| crystal | space group | system | method | remark | ¹³⁹La isotropic hyperfine coupling constant [MHz] | anisotropic ¹³⁹La hyperfine coupling constant b (A∥ = a + 2b) [MHz] |
|---|---|---|---|---|---|---|
| hexagonal lanthanum oxide | #164 | vacancy-Hf pair (v_La–Hf_La), charge -3, spin 1/2, about C1 symmetry, nucleus: La with 7 O at 2.38 to 2.82 Å, with the most spin | PBEsol on HSE06 geometries | not fully relaxed; probably depends on the cell's size; the isotropic part lacks core polarization | 16.7 | 7.26 |